Calculated properties

Calculations on substitutional Mo on the Ir site at the 1/2⟨110⟩ edge dislocation in Ir (iridium) (Fm-3m) (1/2⟨110⟩(111) slip system, dislocation line along ⟨112⟩, one defect every 9.4 Å along the dislocation) with PBEsol yield a nearest-neighbor distance of Mo in the bulk of 2.69 Å and a Löwdin charge of Mo in the bulk of 0.14 e.

Calculations on an extra Mo atom in hydrogenated amorphous carbon (a-C:H) with 36% H (charge +2, mean over cells' lowest sites) with r²SCAN (remark: this method missed its lab check; the glass is a bond-switching model; charge or spin leaves the guest in some cells) yield a nearest-neighbor distance of Mo of 2.01 Å.

With PBEsol, we obtain for Cu-site Mo impurity at the 60° dislocation (b = 1/2⟨110⟩) in Cu (copper) (Fm-3m) (1/2⟨110⟩(111) slip system, dislocation line along ⟨110⟩, one defect every 7.6 Å along the dislocation) a shortest interatomic distance to Mo at the core of 2.51 Å, a Loewdin partial charge of the molybdenum atom at the dislocation core of -0.51 e, a distance r from the core center, most stable site of 3.5 Å and a Voronoi excess volume of its most favourable core site before segregation of 5.9 %.

With r²SCAN, we obtain for an extra Mo atom in organosilicate glass (SiCOH) with CH2 as a quarter of its bridges (charge 0, mean over cells' lowest sites) (remark: this method missed its lab check; the glass is a bond-switching model) a nearest-neighbor distance of Mo of 1.73 Å.

With r²SCAN, we obtain for molybdenum interstitial in amorphous SiO2 (charge +1 e, most stable site in each amorphous cell, cell-averaged) (remark: this method missed its lab check; a learned potential made the glass) a nearest-neighbor distance of Mo of 2.07 Å.

Calculations on Mo_i in Si-rich a-SiN:H with 13 at.% H (charge +2 e, most stable site in each amorphous cell, cell-averaged) with r²SCAN (remark: this method missed its lab check; the glass is a bond-switching model) yield a nearest-neighbor distance of Mo of 1.75 Å.